## Ga-Zn-O in the amorphous phase (Ga:Zn at. ratio 1:5), O atom (bonded to 2 Ga and 2 Zn; to 2 Ga and 1 Zn without the defect; 3.63 Å from the defect) at an O vacancy (charge 0; the missing O was bonded to 1 Ga and 3 Zn; nearest metals Ga at 1.6 Å, Zn at 1.7 Å, Zn at 2.6 Å, Zn at 2.8 Å and Ga at 3.2 Å)
r2SCAN results
remark: not checked against measurements; a learned potential made the glass; with the core hole its sign may differ
ΔE_B(O 1s, initial state) with respect to the pristine-film O average: 0.81 eV
initial-state chemical shift of the O 1s XPS binding energy from the same atom's defect-free value: 0.18 eV

## In-Zn-O in the amorphous phase (In:Zn at. ratio 5:1), O atom (bonded to 3 In; 3.42 Å from the defect) at an O vacancy (charge +2; the missing O was bonded to 4 In; nearest metals In at 2.3 Å, In at 2.7 Å, In at 2.7 Å, In at 2.9 Å and In at 3.5 Å)
r2SCAN results
remark: not checked against measurements; a learned potential made the glass; includes a lasting rearrangement of the glass; without the cell's charged background, about 0.2 eV higher per unit of positive charge; with the core hole its sign may differ
ΔE_B(O 1s, initial state) with respect to the pristine-film O average: 0.08 eV
initial-state chemical shift of the O 1s XPS binding energy from the same atom's defect-free value: 0.11 eV

## amorphous InGaZnO4 (cooled at 3 K/ps), O atom (bonded to 2 In and 1 Ga; to 2 In and 2 Ga without the defect; 3.17 Å from the defect) at an O vacancy holding one H (charge -1; as H on metal; the missing O was bonded to 1 In, 1 Ga and 2 Zn; nearest metals Zn at 1.3 Å, Ga at 1.9 Å, Zn at 1.9 Å, In at 2.6 Å and Ga at 3.2 Å)
r2SCAN results
remark: not checked against measurements; a learned potential made the glass; it may ionize in a larger cell; metals trap two of the electrons, and in HSE06 such forms are almost never as stable as charge +1; without the cell's charged background, about 0.2 eV higher per unit of positive charge; with the core hole its sign may differ
ΔE_B(O 1s, initial state) with respect to the pristine-film O average: -0.43 eV
initial-state chemical shift of the O 1s XPS binding energy from the same atom's defect-free value: -0.17 eV

## Ga-Zn-O in the amorphous phase (Ga:Zn at. ratio 5:1), O atom (bonded to 3 Ga; 2.68 Å from the defect) at an O vacancy (charge 0; the missing O was bonded to 3 Ga; nearest metals Ga at 1.3 Å, Ga at 1.4 Å, Ga at 3.0 Å, Ga at 3.2 Å and Ga at 3.5 Å)
r2SCAN results
remark: not checked against measurements; a learned potential made the glass; includes a lasting rearrangement of the glass; with the core hole its sign may differ
ΔE_B(O 1s, initial state) with respect to the pristine-film O average: 0.23 eV
initial-state chemical shift of the O 1s XPS binding energy from the same atom's defect-free value: -0.32 eV

## amorphous In-Ga-Zn oxide (In:Ga:Zn = 3:2:1), O atom (bonded to 2 In and 1 Zn; to 2 In and 2 Zn without the defect; 1.91 Å from the defect) at an O vacancy (charge +2; the missing O was bonded to 2 In and 1 Ga; nearest metals Ga at 2.3 Å, In at 2.5 Å, In at 2.6 Å, Zn at 2.9 Å and In at 3.1 Å)
r2SCAN results
remark: not checked against measurements; a learned potential made the glass; without the cell's charged background, about 0.2 eV higher per unit of positive charge; with the core hole its sign may differ
ΔE_B(O 1s, initial state) with respect to the pristine-film O average: -0.67 eV
initial-state chemical shift of the O 1s XPS binding energy from the same atom's defect-free value: -0.45 eV

## amorphous In-Ga-Zn-O (In:Ga:Zn = 10:1:1), O atom (bonded to 3 In and 1 Ga; 2.98 Å from the defect) at interstitial H (charge +1; as a hydroxyl; nearest metals In at 2.4 Å, In at 2.6 Å, In at 2.7 Å, In at 2.8 Å and In at 3.1 Å)
r2SCAN results
remark: not checked against measurements; a learned potential made the glass; without the cell's charged background, about 0.2 eV higher per unit of positive charge; with the core hole its sign may differ
ΔE_B(O 1s, initial state) with respect to the pristine-film O average: 0.55 eV
initial-state chemical shift of the O 1s XPS binding energy from the same atom's defect-free value: 0.18 eV

## amorphous In-Ga-Zn-O (In:Ga:Zn = 4:2:3), O atom (bonded to 1 In, 1 Ga and 1 Zn; 2.89 Å from the defect) at an O vacancy with one H 2.2 Å away (charge -1; as H on metal; the missing O was bonded to 1 In, 1 Ga and 2 Zn; the metals nearest to the vacant site are Zn at 1.4 Å, Ga at 1.5 Å, Zn at 2.0 Å, In at 2.4 Å and Zn at 3.4 Å)
r2SCAN results
remark: not checked against measurements; a learned potential made the glass; it may ionize in a larger cell; metals trap two of the electrons, and in HSE06 such forms are almost never as stable as charge +1; without the cell's charged background, about 0.2 eV higher per unit of positive charge; with the core hole its sign may differ
ΔE_B(O 1s, initial state) with respect to the pristine-film O average: 0.01 eV
initial-state chemical shift of the O 1s XPS binding energy from the same atom's defect-free value: -0.25 eV

## In-Ga-O in the amorphous phase (In:Ga at. ratio 1:2), O atom (bonded to 1 In and 3 Ga; 3.65 Å from the defect) at interstitial H (charge -1; as H on metal; nearest metals Ga at 1.5 Å, Ga at 1.9 Å, Ga at 2.8 Å, In at 3.0 Å and Ga at 3.1 Å)
r2SCAN results
remark: not checked against measurements; a learned potential made the glass; usually not the lowest form at this charge; without the cell's charged background, about 0.2 eV higher per unit of positive charge; with the core hole its sign may differ
ΔE_B(O 1s, initial state) with respect to the pristine-film O average: 0.21 eV
initial-state chemical shift of the O 1s XPS binding energy from the same atom's defect-free value: 0.03 eV

## amorphous In-Ga-Zn oxide (In:Ga:Zn = 5:1:3), O atom (bonded to 2 In and 1 Ga; 2.71 Å from the defect) at an O vacancy holding one H (charge -1; as H on metal; the missing O was bonded to 3 In and 1 Zn; nearest metals In at 1.6 Å, In at 2.0 Å, Zn at 2.1 Å, In at 2.7 Å and In at 3.4 Å)
r2SCAN results
remark: not checked against measurements; a learned potential made the glass; it may ionize in a larger cell; metals trap two of the electrons, and in HSE06 such forms are almost never as stable as charge +1; without the cell's charged background, about 0.2 eV higher per unit of positive charge; with the core hole its sign may differ
ΔE_B(O 1s, initial state) with respect to the pristine-film O average: -0.36 eV
initial-state chemical shift of the O 1s XPS binding energy from the same atom's defect-free value: -0.19 eV

## In-Ga-O in the amorphous phase (In:Ga at. ratio 2:1), O atom (bonded to 1 In and 2 Ga; 2.39 Å from the defect) at an O vacancy holding one H (charge -1; as H on metal; the missing O was bonded to 2 In and 2 Ga; nearest metals In at 1.6 Å, In at 2.0 Å, Ga at 2.2 Å, Ga at 3.0 Å and Ga at 3.3 Å)
r2SCAN results
remark: not checked against measurements; a learned potential made the glass; it may ionize in a larger cell; metals trap two of the electrons, and in HSE06 such forms are almost never as stable as charge +1; includes a lasting rearrangement of the glass; without the cell's charged background, about 0.2 eV higher per unit of positive charge; with the core hole its sign may differ
ΔE_B(O 1s, initial state) with respect to the pristine-film O average: -0.22 eV
initial-state chemical shift of the O 1s XPS binding energy from the same atom's defect-free value: -0.38 eV

## amorphous In-Ga-Zn-O (In:Ga:Zn = 1:3:6), O atom (bonded to 2 In and 1 Ga; 3.42 Å from the defect) at an O vacancy (charge +2; the missing O was bonded to 2 Ga and 1 Zn; nearest metals Ga at 2.0 Å, Zn at 2.5 Å, Zn at 3.1 Å, Ga at 3.2 Å and Zn at 3.4 Å)
r2SCAN results
remark: not checked against measurements; a learned potential made the glass; includes a lasting rearrangement of the glass; without the cell's charged background, about 0.2 eV higher per unit of positive charge; with the core hole its sign may differ
ΔE_B(O 1s, initial state) with respect to the pristine-film O average: -0.34 eV
initial-state chemical shift of the O 1s XPS binding energy from the same atom's defect-free value: 0.18 eV

## In-Zn-O in the amorphous phase (In:Zn at. ratio 1:2), O atom (bonded to 1 In and 3 Zn; 2.95 Å from the defect) at interstitial H (charge +1; as a hydroxyl; nearest metals Zn at 2.2 Å, Zn at 2.5 Å, In at 2.6 Å, In at 2.6 Å and In at 2.8 Å)
r2SCAN results
remark: not checked against measurements; a learned potential made the glass; without the cell's charged background, about 0.2 eV higher per unit of positive charge; with the core hole its sign may differ
ΔE_B(O 1s, initial state) with respect to the pristine-film O average: 0.12 eV
initial-state chemical shift of the O 1s XPS binding energy from the same atom's defect-free value: 0.03 eV